* cubic BaSnO₃, yttrium substitutional on tin, substituted fraction x = 1/8: r2SCAN meta-GGA (remark: doubtful) total spin magnetic moment of the cell 0.327 Bohr magnetons, largest local spin magnetic moment μ_spin 0.029 Bohr magnetons
* ScInMn₂O₆ in #146, germanium substitutional on indium, substituted fraction x = 1/4: GAM total spin magnetic moment of the cell 33 Bohr magnetons, largest local spin magnetic moment μ_spin 4.387 Bohr magnetons
* tetragonal LaNbO₄, cerium substitutional on lanthanum, with 10% cerium: HSE06 hybrid DFT total spin magnetic moment of the cell 1 Bohr magnetons, largest local spin magnetic moment μ_spin 0.951 Bohr magnetons
* CsGaSe₂ in #15, neutral cesium vacancy defect, supercell of 32 atoms: HSE06 hybrid DFT (remark: doubtful) total spin magnetic moment of the cell 1 Bohr magnetons
* K2NiF4-type K₂ZnF₄, oxygen substitutional on fluorine (6-fold site), substituted fraction x = 1/20: r2SCAN meta-GGA total spin magnetic moment of the cell 1 Bohr magnetons, largest local spin magnetic moment μ_spin 0.829 Bohr magnetons
* Ba₂In₂O₅ in #46, lead substitutional on indium (6-fold site), substituted fraction x = 1/8: vdW-DF-C09 (remark: doubtful) total spin magnetic moment of the cell 0.084 Bohr magnetons, largest local spin magnetic moment μ_spin 0.019 Bohr magnetons
* BaCaMnTe3 in Cmcm, neutral Ca-on-Ba antisite, 36-atom cell: DFT-LDA (remark: not the ground state) total spin magnetic moment of the cell 30 Bohr magnetons, largest local spin magnetic moment μ_spin 4.331 Bohr magnetons
* CrPt₆Sb in #123, neutral antimony vacancy defect, supercell of 32 atoms: TM (remark: doubtful) total spin magnetic moment of the cell 12.22 Bohr magnetons
* ε-InSe in #187, titanium substitutional on indium (site 2 of 2), substituted fraction x = 1/16: r2SCAN+D3(BJ) total spin magnetic moment of the cell 1 Bohr magnetons, largest local spin magnetic moment μ_spin 0.821 Bohr magnetons
* Co4B6O13 in I-43m, S substituting for O (4-fold site), 1 in 26: SCAN+rVV10 (remark: not the ground state) total spin magnetic moment of the cell 24 Bohr magnetons, largest local spin magnetic moment μ_spin 2.684 Bohr magnetons
* In4Ga2AlP7 in R3m, neutral In vacancy (site 4 of 4), 42-atom cell: OFR2 (remark: doubtful: the moment doesn't fit the electron count, so bands are partly filled on this k-mesh) total spin magnetic moment of the cell 1.679 Bohr magnetons, largest local spin magnetic moment μ_spin 0.310 Bohr magnetons
* GeS2 in I-42d, Pd substituting for Ge, 1 in 10: r2SCAN meta-GGA total spin magnetic moment of the cell 2 Bohr magnetons, largest local spin magnetic moment μ_spin 0.529 Bohr magnetons
* LiNbO3-type MgTiO₃, manganese substitutional on titanium, with 12.5% manganese: TASK total spin magnetic moment of the cell 3 Bohr magnetons, largest local spin magnetic moment μ_spin 3.051 Bohr magnetons
* BaCF in C2/m, P substituting for C, 1 in 8: r2SCAN+D4 total spin magnetic moment of the cell 1 Bohr magnetons, largest local spin magnetic moment μ_spin 0.221 Bohr magnetons
* La₃SeO₃ in #148, neutral selenium vacancy defect, supercell of 28 atoms: DFT (PBEsol) (remark: doubtful) total spin magnetic moment of the cell 0.130 Bohr magnetons, largest local spin magnetic moment μ_spin 0.004 Bohr magnetons
* Ga4Se3S in C2/m, P substituting for S, 1 in 4: rVV10 (remark: doubtful: it relaxed to a cell whose proportions differ from the given one's by over 8%) total spin magnetic moment of the cell 0.545 Bohr magnetons, largest local spin magnetic moment μ_spin 0.103 Bohr magnetons
* K2MnF6 in Fm-3m, Cs substituting for K, 1 in 8: SOGGA11 total spin magnetic moment of the cell 12 Bohr magnetons, largest local spin magnetic moment μ_spin 2.668 Bohr magnetons
* MgIn₂SnO₆ in #146, neutral magnesium-on-tin antisite, supercell of 40 atoms: DFT (PBEsol) total spin magnetic moment of the cell 1.999 Bohr magnetons, largest local spin magnetic moment μ_spin 0.199 Bohr magnetons
* 2H-SiC in P63mc, W substituting for Si, 1 in 36: r2SCAN meta-GGA total spin magnetic moment of the cell 2 Bohr magnetons
* ScF₃ in #167, neutral scandium vacancy defect, supercell of 32 atoms: MS1 total spin magnetic moment of the cell 3.001 Bohr magnetons, largest local spin magnetic moment μ_spin 0.855 Bohr magnetons
* SiS2-type BeBr₂, selenium substitutional on bromine, with 5% selenium: rev-vdW-DF2 total spin magnetic moment of the cell 1 Bohr magnetons, largest local spin magnetic moment μ_spin 0.475 Bohr magnetons
* Ag2CdGeS4 in I-42m, Mn substituting for Ag, 1 in 8: r2SCAN meta-GGA (remark: doubtful: the moment doesn't fit the electron count, so bands are partly filled on this k-mesh) total spin magnetic moment of the cell 4.569 Bohr magnetons, largest local spin magnetic moment μ_spin 4.284 Bohr magnetons
* BaCu₂O₂ in #141, zinc substitutional on copper, substituted fraction x = 1/12: LDA+U (remark: doubtful: the moment doesn't fit the electron count, so bands are partly filled on this k-mesh) total spin magnetic moment of the cell 0.574 Bohr magnetons, largest local spin magnetic moment μ_spin 0.125 Bohr magnetons
* Li₂SnI₄ in #2, bismuth substitutional on tin, substituted fraction x = 1/5: rev-vdW-DF2 total spin magnetic moment of the cell 1 Bohr magnetons, largest local spin magnetic moment μ_spin 0.517 Bohr magnetons